First-principles data

According to TASK, interstitial H near the interface of SiO2 on relaxed Si0.75Ge0.25(001) (8.6 Å into the Si0.75Ge0.25 from interface 1, 2 Si neighbours at charge +1, 1 Si at charge -1) (remark: one site in one model; a metastable level in HSE06; the same calculation in HSE06 missed its lab check) has a +1/0 CTL relative to the Si0.75Ge0.25 VBM of 0.57 eV.